Computed values

Formula & Case & Theory & Remark & Result \\
\hline
an O vacancy near the interface of amorphous HfO2 on amorphous InGa3Zn2O8 & 2.0 Å into the amorphous HfO2 from interface 1, total charge +1, reaction: H in the O vacancy → the vacancy + H on a nearby anion & HISS + transition-state theory with a kT/h prefactor & one path at one site in one model; may include a change elsewhere in the stack; not checked against measurements & log₁₀ of the forward reaction rate (s⁻¹) including zero-point energy at 125 °C -8.0; log₁₀ of the forward reaction rate (s⁻¹) including zero-point energy at 400 °C 0.8 \\
N dangling bond bonded to two Si, close to the interface of Si$_{3}$N$_{4}$ on polar Al$_{0.25}$Ga$_{0.75}$N faces & 3.3 Å into the amorphous Si3N4 from interface 2, the N face, (000-1), of Al0.25Ga0.75N against Si3N4, total charge 0, reaction: N• + H2 → N-H + H & HISS + transition-state theory with a kT/h prefactor & one path at one site in one model; the released atom ends up bonded, not free; an end point may not be fully relaxed; more than one step, with one saddle converged; the reactants have a lower arrangement; not checked against measurements & log₁₀ of the forward reaction rate (s⁻¹) including zero-point energy at 125 °C 6.9; log₁₀ of the forward reaction rate (s⁻¹) including zero-point energy at 400 °C 9.6 \\
O_3≡Si• defect near the SiO$_{2}$/Si(001) interface (model 3) & 3.6 Å into the amorphous SiO2 from interface 2, total charge 0, reaction: Si-H + H′2 → Si-H′ + HH′ & HSE06 + transition-state theory with a kT/h prefactor & one path at one site in one model; this method missed its lab check & log₁₀ of the forward reaction rate (s⁻¹) including zero-point energy at 125 °C -16.5; log₁₀ of the forward reaction rate (s⁻¹) including zero-point energy at 400 °C -4.3; base-10 logarithm of the reverse rate constant (s⁻¹) including zero-point energy at 125 °C -22.0; base-10 logarithm of the reverse rate constant (s⁻¹) including zero-point energy at 400 °C -7.5 \\
oxygen vacancy near the a-SiO$_{2}$/a-InGaZnO$_{4}$ interface (model 2) & 6.6 Å into the amorphous InGaZnO4 from interface 1, total charge +1, reaction: H in the O vacancy → the vacancy + H on a nearby anion & r2SCAN + transition-state theory with a kT/h prefactor & one path at one site in one model; not checked against measurements & log₁₀ of the forward reaction rate (s⁻¹) including zero-point energy at 125 °C -4.0; log₁₀ of the forward reaction rate (s⁻¹) including zero-point energy at 400 °C 3.1 \\
V_O near the interface of amorphous HfO$_{2}$ deposited on monolayer WSe$_{2}$ & 2.5 Å into the amorphous HfO2 from interface 1, total charge +1, reaction: H in the O vacancy → the vacancy + H on a nearby anion & r2SCAN+rVV10 + transition-state theory with a kT/h prefactor & one path at one site in one model; not checked against measurements & log₁₀ of the forward reaction rate (s⁻¹) including zero-point energy at 125 °C -15.5; log₁₀ of the forward reaction rate (s⁻¹) including zero-point energy at 400 °C -3.6 \\
O vacancy near the interface of SiO$_{2}$ on the ±c polar faces of 4H-SiC & 0.9 Å into the amorphous SiO2 from interface 1, the Si face, (0001), of 4H-SiC against SiO2, total charge +1, reaction: Si-H-Si → Si-Si + H on a nearby anion & HSE06 + transition-state theory with a kT/h prefactor & one path at one site in one model; not checked against measurements & log₁₀ of the forward reaction rate (s⁻¹) including zero-point energy at 125 °C -16.7; log₁₀ of the forward reaction rate (s⁻¹) including zero-point energy at 400 °C -4.3 \\
V_O defect in the vicinity of the interface between HfO$_{2}$/SiO$_{2}$ and Si$_{0.5}$Ge$_{0.5}$(001) coherently strained to Si & 0.3 Å into the Si0.5Ge0.5 from interface 1, the upper (001) face of Si0.5Ge0.5 against SiO2, total charge 0, reaction: Si-Si + H2 → Si-H + H-Si & HISS + transition-state theory with a kT/h prefactor & one path at one site in one model; not checked against measurements & log₁₀ of the forward reaction rate (s⁻¹) including zero-point energy at 125 °C -19.0; log₁₀ of the forward reaction rate (s⁻¹) including zero-point energy at 400 °C -5.7; base-10 logarithm of the reverse rate constant (s⁻¹) including zero-point energy at 125 °C -8.5; base-10 logarithm of the reverse rate constant (s⁻¹) including zero-point energy at 400 °C 0.5 \\
a Ga dangling bond (backed by three N) near the interface of SiO2 on the polar faces of GaN & 0.7 Å into the GaN from interface 1, the Ga face, (0001), of GaN against SiO2, total charge 0, reaction: among the atoms of Ga• + HCl, a step that breaks O-H and forms Ga-Cl & HISS + transition-state theory with a kT/h prefactor & one path at one site in one model; a more direct path may be much lower; an end point may not be fully relaxed; no saddle lies above both ends; not checked against measurements & log₁₀ of the forward reaction rate (s⁻¹) including zero-point energy at 125 °C 2.1; log₁₀ of the forward reaction rate (s⁻¹) including zero-point energy at 400 °C 6.7 \\
O vacancy near the SiO$_{2}$/strained-Si$_{0.75}$Ge$_{0.25}$(001) interface, strain set by Si & 2.0 Å into the amorphous SiO2 from interface 1, total charge 0, reaction: Si-Si + H2 → Si-H + H-Si & r2SCAN+rVV10 + transition-state theory with a kT/h prefactor & one path at one site in one model; may include a change elsewhere in the stack; the reactants have a lower arrangement; not checked against measurements & log₁₀ of the forward reaction rate (s⁻¹) including zero-point energy at 125 °C -9.7; log₁₀ of the forward reaction rate (s⁻¹) including zero-point energy at 400 °C -0.3 \\
dangling Ge orbital (three Ge back-bond partners) close to the boundary between a nitrided GeO$_{2}$ dielectric and (001)-oriented Ge & 0.9 Å into the Ge from interface 2, total charge 0, reaction: Ge• + H2 → Ge-H + H & HISS + transition-state theory with a kT/h prefactor & one path at one site in one model; the released atom ends up bonded, not free; not checked against measurements & log₁₀ of the forward reaction rate (s⁻¹) including zero-point energy at 125 °C -5.2; log₁₀ of the forward reaction rate (s⁻¹) including zero-point energy at 400 °C 2.5; base-10 logarithm of the reverse rate constant (s⁻¹) including zero-point energy at 125 °C 5.7; base-10 logarithm of the reverse rate constant (s⁻¹) including zero-point energy at 400 °C 8.8 \\
regular O atom near the a-HfO$_{2}$/a-InGaZnO$_{4}$ interface & 0.0 Å into the amorphous HfO2 from interface 1, total charge +1, reaction: O-H → H on another O, sought towards the channel's middle & r2SCAN + transition-state theory with a kT/h prefactor & one path at one site in one model; may include a change elsewhere in the stack; not checked against measurements & log₁₀ of the forward reaction rate (s⁻¹) including zero-point energy at 125 °C 10.7; log₁₀ of the forward reaction rate (s⁻¹) including zero-point energy at 400 °C 11.8 \\
regular O atom near the a-Al$_{2}$O$_{3}$/a-In$_{3}$GaZn$_{2}$O$_{8}$ interface & 3.9 Å into the amorphous In3GaZn2O8 from interface 1, total charge +1, reaction: O-H → H on another O, sought towards the channel's middle & HISS + transition-state theory with a kT/h prefactor & one path at one site in one model; may include a change elsewhere in the stack; more than one step, with one saddle converged; not checked against measurements & log₁₀ of the forward reaction rate (s⁻¹) including zero-point energy at 125 °C 5.8; log₁₀ of the forward reaction rate (s⁻¹) including zero-point energy at 400 °C 8.9 \\
regular Hf-O bond near the a-HfO$_{2}$/a-SiO$_{2}$ interface & 2.1 Å into the amorphous HfO2 from interface 1, total charge 0, reaction: among the atoms of Hf-O + H2O, a step that breaks Hf-O, Hf-O, Hf-O and O-H and forms Hf-O, Hf-O, Hf-O, Hf-O, Hf-O and O-H & r2SCAN + transition-state theory with a kT/h prefactor & one path at one site in one model; a more direct path may be much lower; not checked against measurements & log₁₀ of the forward reaction rate (s⁻¹) including zero-point energy at 125 °C -14.1; log₁₀ of the forward reaction rate (s⁻¹) including zero-point energy at 400 °C -2.8; base-10 logarithm of the reverse rate constant (s⁻¹) including zero-point energy at 125 °C 4.4; base-10 logarithm of the reverse rate constant (s⁻¹) including zero-point energy at 400 °C 8.1 \\
a regular Zn-O bond near the interface of amorphous Al2O3 on amorphous InGa3Zn2O8 & 0.5 Å into the amorphous InGa3Zn2O8 from interface 2, total charge 0, reaction: among the atoms of Zn-O + H2O, a step that breaks O-Al, Al-O and O-H and forms In-O, O-Al and O-H & HISS + transition-state theory with a kT/h prefactor & one path at one site in one model; a more direct path may be much lower; not checked against measurements & log₁₀ of the forward reaction rate (s⁻¹) including zero-point energy at 125 °C 7.3; log₁₀ of the forward reaction rate (s⁻¹) including zero-point energy at 400 °C 9.8; base-10 logarithm of the reverse rate constant (s⁻¹) including zero-point energy at 125 °C 10.9; base-10 logarithm of the reverse rate constant (s⁻¹) including zero-point energy at 400 °C 12.0 \\
O vacancy near the interface of Al$_{2}$O$_{3}$ on cation-terminated In$_{0.5}$Ga$_{0.5}$As(001) & 0.1 Å into the In0.5Ga0.5As from interface 1, the upper cation-terminated (001) face of In0.5Ga0.5As against Al2O3, total charge +2, reaction: H in the O vacancy + H on a nearby anion → the vacancy + H2 & r2SCAN + transition-state theory with a kT/h prefactor & one path at one site in one model; not checked against measurements & log₁₀ of the forward reaction rate (s⁻¹) including zero-point energy at 125 °C -3.2; log₁₀ of the forward reaction rate (s⁻¹) including zero-point energy at 400 °C 3.6 \\
a Ge dangling bond (backed by two Ge and one O) near the interface of Al2O3 on Ge(001) & 0.3 Å into the Ge from interface 2, the lower (001) face of Ge against Al2O3, total charge 0, reaction: Ge• + H2 → Ge-H + H & r2SCAN+rVV10 + transition-state theory with a kT/h prefactor & one path at one site in one model; the released atom ends up bonded, not free; an end point may not be fully relaxed; more than one step, with one saddle converged; the path dips below its start; not checked against measurements & log₁₀ of the forward reaction rate (s⁻¹) including zero-point energy at 125 °C 2.1; log₁₀ of the forward reaction rate (s⁻¹) including zero-point energy at 400 °C 6.7 \\